Computed values

Crystal & Case & Functional & Remark & Average bond length around As [Å] & off-site displacement of the arsenic atom [Å] & avg. NN bond length of the replaced host atom (undoped) [Å] \\
\hline
As-doped 2H-MoTe$_2$ (P63/mmc) with 2.08% of Te sites substituted (5.4×10²⁰ cm⁻³) & bulk layered crystal, periodic array of neutral dopants, at the undoped r2SCAN+rVV10 lattice, site symmetry 3m & r2SCAN+rVV10 & not checked against measurements & 2.536 & 0.20 & 2.722 \\
Ge (Fd-3m) with As on 0.463% of the Ge sites (2.0×10²⁰ cm⁻³) & periodic array of neutral dopants, at the undoped r2SCAN lattice, site symmetry -43m & DFT (r2SCAN) & not checked against measurements & 2.506 & 0.00 & 2.458 \\